First-principles data

oxidation of the Ge–Si bond in the SiGe cluster model GeH2(SiH3)-SiH3 by HO2⁻ in water, no extra waters treated explicitly, 1 molar etchant, oxidation in multiple steps | ωB97M-V/C-PCM//B3LYP-D4 (remark: this method missed its lab check; with so few waters the separated reactants lie too high, so the etchant seems too reactive; ωB97M-V's barriers for Ge and SiGe are far above those from measured etch rates) | Gibbs energy barrier at 25 °C (largest rise from the reactants or any minimum reached first, even off the path) 38.1 kJ/mol | log10 of the Eyring rate per bond in s⁻¹ (25 °C, 1 mol/L of etchant) 6.1
amorphous Ta2O5 with 4.7 OH per nm², reaction [C4H9S]* + Ru(EtCp)2 → EtCp* + [C4H9S]Ru(EtCp) (Ru(EtCp)2 = bis(ethylcyclopentadienyl)ruthenium) at a full inhibitor layer of butanethiol (bound by BuSH + OH* → C4H9S* + H2O; 3.1 per nm²), less one molecule per cell,, 1.27 nm² cell, gas at 10 Pa | transition-state theory on optB88-vdW//r²SCAN+rVV10 (remark: not checked against measurements; from a constrained structure, not a true saddle; one patch of a glass that a learned potential made; the products lie above the transition state; the slab has a lower form; with estimated vibrations) | log10 of the net rate per site in s⁻¹, ignoring competing reactions (150 °C) -16.2 | log10 of the net rate per site in s⁻¹, ignoring competing reactions (250 °C) -10.2 | log10 of the net rate per site in s⁻¹, ignoring competing reactions (350 °C) -7.8
the gas-phase abstraction SiH3CH3 + OH → SiH3CH2 + H2O | CCSD(T)//ωB97X-D3(BJ) (remark: the same calculation in ωB97M-V missed its lab check on activation energies) | activation enthalpy at 298 K (from separated reactants, doublet path) 10.4 kJ/mol
reaction Rh(EtCp)(chd)* → Rh(cyclo[CH2CHCHCHCHCH])(EtCp)* + H* on Rh(211), chd: 1,3-cyclohexadiene | optB88-vdW//rev-vdW-DF2 (remark: this method puts whole depositions too far uphill; a bond is so stretched that an adsorbate may be little more than its pieces) | reaction energy (each species adsorbed separately) -1.62 eV
Si(100)-(2×1), with one H on each dimer atom, reaction Si-H* + Ru(cymene)(chd) → Si-Ru(chd)(cymene·H)* (Ru(cymene)(chd) = (1,3-cyclohexadiene)(p-cymene)ruthenium), 1.18 nm² cell | optB88-vdW//r²SCAN+rVV10 (remark: r2SCAN+rVV10 missed its lab check on barriers; a higher saddle may lie on the way; a lower path may exist; crowded by its periodic images) | activation barrier (from the adsorbed state) 1.19 eV
gaseous Ir(O2CH)3⁻, doublet, anion of: tris(formato)iridium | ωB97X-D3(BJ) | shortest Ir-O distance (center to ligand) 2.040 Å | longest Ir-O distance (center to ligand) 2.846 Å | smallest O-Ir-O angle 51 degrees | largest O-Ir-O angle 168 degrees
amorphous In-Ga-O with In:Ga = 1:1, O atom (bonded to 2 In and 1 Ga; 2.85 Å from the defect) at an O vacancy (charge +2; the missing O was bonded to 2 In and 1 Ga; nearest metals In at 2.2 Å, In at 2.4 Å, Ga at 2.8 Å, Ga at 3.1 Å and Ga at 3.4 Å) | r²SCAN (remark: such values missed their lab check; a learned potential made the glass; includes a lasting rearrangement of the glass) | quadrupole coupling C_Q of ¹⁷O 4.08 MHz | field-gradient asymmetry η 0.75
hexagonal LuPdAl in P-62m, J ∥ [0001] on (10-10), single crystal, Fuchs-Sondheimer-type diffuse surfaces with p = 0 | PBEsol + a Boltzmann size-effect model (remark: not checked against measurements; its bulk resistivity comes from a calculation that missed its lab check; the lattice has imaginary phonons at 295 K in one or more functionals) | square-wire resistivity at 295 K (5 nm wide) 22.3 μΩ cm | square-wire resistivity at 295 K (10 nm wide) 19.5 μΩ cm | square-wire resistivity at 295 K (20 nm wide) 18.1 μΩ cm
Al substituting for Hf at the 180° domain wall on (010) in ferroelectric orthorhombic (Pca2_1) Hf0.5Zr0.5O2, with the tetragonal pattern kept and the polar layers in register, cations ordered in planes that alternate along c, at +1% biaxial strain across the polar axis, charge -1, defect at (0, 0, 0) of the non-polar parent's cell, one defect per 53 Å² of wall | r²SCAN+rVV10 | shortest bond of Al (at its best place at the wall) 1.82 Å | Bader charge of Al (at its best place at the wall) 2.58 e | shortest bond of Al (in its preferred domain) 1.89 Å | Bader charge of Al (in its preferred domain) 2.59 e
gaseous Al(CH3CH(CH2)CH3)2(iPr-amd), 10 Pa in 100 Pa of N2, iPr-amd: N,N'-diisopropylacetamidinate | unimolecular rate theory on ωB97M-V//PBE0-D3(BJ) (remark: this method missed its lab check on main-group rates) | log10 of the total one-step unimolecular decomposition rate in s⁻¹ (100 °C) -13.9 | log10 of the total one-step unimolecular decomposition rate in s⁻¹ (200 °C) -8.2 | log10 of the total one-step unimolecular decomposition rate in s⁻¹ (300 °C) -4.5 | log10 of the total one-step unimolecular decomposition rate in s⁻¹ (400 °C) -1.8 | temperature at which the total one-step unimolecular decomposition rate reaches 0.01 s⁻¹ 390 °C
monoclinic Ca6Cu2Sn7 in C2/m, r²SCAN geometry, b < c < a setting | r²SCAN + Boltzmann transport with a constant mean free path (remark: this method missed its lab check; so anisotropic that a polycrystal's value can lie far from the mean) | apparent carrier density from the size of the mean Hall coefficient at 295 K 0.528 ×10²² cm⁻³ | Hall mobility at 295 K per nm of mean free path 3.99 cm²/(V s)
clean Ru(0001), reaction SiH3(NiPr2) → SiH2(NiPr2)* + H* (SiH3(NiPr2) = (diisopropylamino)silane) at a full inhibitor layer of (dimethylamino)trimethylsilane (bound by SiMe3(NMe2) → SiC5H14N* + ½ H2; 1.9 per nm²), less one molecule per cell,, cell footprint 1.57 nm², gas pressure set to 10 Pa | transition-state theory on r²SCAN+rVV10 (remark: not checked against measurements; an upper limit; with estimated vibrations) | log10 of the net rate per site in s⁻¹, ignoring competing reactions (150 °C) 4.3 | log10 of the net rate per site in s⁻¹, ignoring competing reactions (250 °C) 4.3 | log10 of the net rate per site in s⁻¹, ignoring competing reactions (350 °C) 4.3
O adlayer on the mixed N/Ti-terminated TiN(100) surface, 1.07 nm² surface supercell | rev-vdW-DF2 | work function (0.9 per nm²) 4.08 eV | mean Bader charge per adsorbate (0.9 per nm²) -0.92 e | work function (3.7 per nm²) 6.49 eV | mean Bader charge per adsorbate (3.7 per nm²) -0.84 e | work function (5.6 per nm²) 7.63 eV | mean Bader charge per adsorbate (5.6 per nm²) -0.79 e
the reaction Ti(CH3C(CH3)O)* → Ti* + CH3C(CH3)O* on Al-terminated Al3Ti(110) | RPBE//rev-vdW-DF2 | activation barrier from the adsorbed reactant 1.55 eV
L12 Pt3Ga in Pm-3m, r2SCAN structure | r²SCAN + SOC (remark: the lattice has imaginary phonons at 295 K in one or more functionals) | mean Fermi velocity 3.87 ×10⁵ m/s
amorphous mixed oxide of indium, gallium and zinc in the atomic proportions 1:1:4, Ga atom (bonded to 4 O; 3.06 Å from the defect) at interstitial H (charge +1; as a hydroxyl; nearest metals Ga at 2.5 Å, Zn at 2.5 Å, Zn at 2.5 Å, Zn at 2.6 Å and Zn at 2.9 Å) | HSE06 on r²SCAN geometries (remark: such values missed their lab check; a learned potential made the glass) | quadrupole coupling C_Q of ⁷¹Ga -14.6 MHz
polar orthorhombic (Pca21) HfO2 with Mg on 6.25% of the cation sites and compensating vacancies on 3.12% of the O sites, (001) film at +2% biaxial strain, one quasi-random Hf30Mg2O62 cell, single domain, axis 1 the long one and 3 along the polarization as counted from fluorite | r²SCAN (remark: not checked against measurements) | elastic constant C44 76 GPa | elastic constant C55 61 GPa | elastic constant C66 90 GPa
bare Mo(110), Mo(CO)6 adsorbed, 1.12 nm² cell | r²SCAN+rVV10 (remark: the adsorbed molecule has a nearly broken bond) | molecular adsorption energy (negative if bound) -5.35 eV
rhombohedral ZnInGaO4 in R3m, Ba_Ga defect | DD-RSH-CAM (remark: a lower state may be missing; the carriers may be the host's own; a charge may not be stable; the host's gap may be too wide; this method missed its lab check) | transition level above valence band (+1/0) 0.23 eV | transition level below conduction band (+1/0) 4.24 eV
vacant C site near the SiO2/4H-SiC interface, SiO2 on both polar faces, in 4H-SiC at a depth of 1.3 Å from its Si-face (0001) interface with SiO2 (no. 1), 4 Si in the site's first shell | HSE06 (remark: one site in one model; the defect moves or rebonds away from this site; this method missed its lab check) | transition level above valence band of 4H-SiC (+2/+1) 1.49 eV | transition level below conduction band of 4H-SiC (+2/+1) 1.65 eV | transition level above valence band of amorphous SiO2 (+2/+1) 3.65 eV | transition level below conduction band of amorphous SiO2 (+2/+1) 3.82 eV
amorphous H12Si108 (a-Si:H, 10 at.% H), one H2 molecule, at one supercell's bottleneck, with a closest H–Si contact of 2.25 Å and its centre 2.23 Å from the nearest atom of the empty host | transition-state theory on r²SCAN+rVV10 (remark: not checked against measurements; a learned potential made the glass; for the intact gas, which may also react with the glass; the gas only turns or shifts at the saddle; the barrier is only a lower bound for its path; uncertain by an order of magnitude or more; a real film may be far more permeable) | log10 of the permeability in mol/(m s Pa) (that cell's, dilute gas, 25 °C) -37.6 | log10 of the permeability in mol/(m s Pa) (that cell's, dilute gas, 200 °C) -28.4 | log10 of the permeability in mol/(m s Pa) (that cell's, dilute gas, 400 °C) -23.7
Ta-doped ZnO (P63mc, 2.78% of Zn sites substituted, 1.2×10²¹ cm⁻³), periodic array of neutral dopants, at the undoped r2SCAN lattice, lowest competing form, site symmetry m | r²SCAN (remark: not checked against measurements) | energy relative to the preferred form with site symmetry 3m 0.54 eV | mean nearest-neighbor distance of Ta 1.938 Å | shortest nearest-neighbor distance of Ta 1.931 Å | longest nearest-neighbor distance of Ta 1.946 Å | displacement of Ta from the lattice site 0.05 Å | magnetic moment per dopant 0.94 μB
freestanding ZrO2 membrane with (101) faces and 8 cation layers, derived from the polar oIII polymorph (Pca2_1), polar axis c, with 1 × (O²⁻ added on the positive face and O²⁻ taken off on the negative face) per 37 Å² cell | r²SCAN+rVV10 (remark: not checked against measurements) | spacing between cation layers 7 and 8 (counted from the polarization's positive face) 1.706 Å
cubic Ir in Fm-3m, isolated 1.09 nm thick (110) slab, slab of 8 atomic layers, ordered H adlayer (9.5 atoms/nm²) on the top surface, 300 K, transport along [001] | PBEsol + non-self-consistent spin-orbit coupling on rescaled r²SCAN geometries (remark: not checked against measurements; for the clean film: a lower magnetic state may have been missed; for the clean film: functionals differ widely on its moments) | ratio to the clean film's ballistic conductance (along the same crystal direction) 0.960
(B, F) co-doped anatase TiO2 (1 B_Ti + 1 F_O in 8 f.u.), stress-free P1 structure, lowest-energy arrangement identified, parent anatase axes, a ≤ b | PBEsol on r²SCAN+rVV10 geometries (remark: this method missed its lab check) | optical permittivity along a 5.98 | optical permittivity along b 5.61 | optical permittivity along c 5.73
a-SiO2 with a low mass density, one Ar atom, single-cell bottleneck in a ring containing 8 silicon and 8 oxygen atoms, center-to-nearest-atom distance 2.74 Å in the pristine glass, closest approach 2.90 Å between Ar and O, evaluated at the transition state | r²SCAN+rVV10 (remark: the glass is a bond-switching model) | harmonic wavenumber of the guest with the glass held still (highest mode) 150 cm-1 | harmonic wavenumber of the guest with the glass held still (2nd highest mode) 90 cm-1
gaseous SiF3(OCH2CF3), name: trifluoro(2,2,2-trifluoroethoxy)silane | ωB97M-V//ωB97X-D3(BJ) (remark: the ion is at best metastable) | Si 3s share of the extra electron's orbital in the relaxed anion 33 % | Si 3p share of the extra electron's orbital in the relaxed anion 32 % | F 2p share of the extra electron's orbital in the relaxed anion 19 % | share of the extra electron's orbital in the relaxed anion that lies outside the free atoms' occupied shells 9 % | root-mean-square radius of the extra electron's orbital in the relaxed anion 1.7 Å
hexagonal Os in P63/mmc, glide on (10-10) with slip vector 1/3[-12-10], in-plane biaxial strain of +2% (positive = tensile) | r²SCAN (remark: not checked against measurements; the true top may lie between two points) | unstable stacking fault energy (also relaxed sideways) 1575 mJ/m² | fraction of the slip at the energy's maximum (also relaxed sideways) 0.32
Al atom inserted into amorphous La2O3, total cell charge +3, mean over cells of the lowest-energy site | r²SCAN (remark: this method missed its lab check; a learned potential made the glass) | distance from Al to its nearest atom 1.77 Å
amorphous mixed oxide of indium, gallium and zinc in the atomic proportions 2:1:3, O atom (bonded to 4 In at 2.03 to 2.35 Å), quenched, defect-free, sample ID 2 | r²SCAN with semicore states (remark: such values missed their lab check; a learned potential made the glass) | quadrupole coupling C_Q of ¹⁷O -1.64 MHz
orthorhombic IrSi in Pnma, at stoichiometry | PBEsol + transition-state theory with r²SCAN vibrations (remark: the same calculation in r2SCAN missed its lab check on diffusion in compounds; the perfect crystal would probably distort at 0 K; a lower path may exist; the crystal distorts easily, so it may depend on the cell; may not be converged with the cell's size) | Arrhenius activation energy at 300 °C of the net-transport (not tracer) diffusivity of Si (along c) 3.44 eV | log10 of the net-transport (not tracer) diffusivity of Si in cm²/s at 100 °C (along c) -49.9 | log10 of the net-transport (not tracer) diffusivity of Si in cm²/s at 300 °C (along c) -33.7 | log10 of the net-transport (not tracer) diffusivity of Si in cm²/s at 400 °C (along c) -29.2
aqueous cleavage of the Si-Si bond of SiH3-SiH3 (a cluster model of silicon) by water (helped by ethylenediamine), 3 extra explicit H2O, [etchant] = 1 M, associative pathway | ωB97M-V/SMD//B3LYP-D4 (remark: this method missed its lab check) | Gibbs energy barrier at 25 °C (largest rise from the reactants or any minimum reached first) 70.3 kJ/mol | log10 of the Eyring rate per bond in s⁻¹ (25 °C, 1 mol/L of etchant) 0.5 | log10 of the second-order Eyring rate constant per bond in L mol⁻¹ s⁻¹ (25 °C, dilute limit) 0.5